According to one-shot HSE06 on r²SCAN+rVV10 orbitals and geometries, a t-HfO2 (112) slab in vacuum (P42/nmc, 8 cation layers) (indexed on a 3.6 × 3.6 × 5.2 Å cell, at -3% biaxial strain, bare) (remark: not checked against measurements; it may have no barrier to the lower form; only metastable) has a surface energy (mean of both faces, relative to the equally strained crystal) of 1.5 J/m² and an energy relative to the bulk monoclinic (P21/c) phase without strain of 632.0 meV per cation.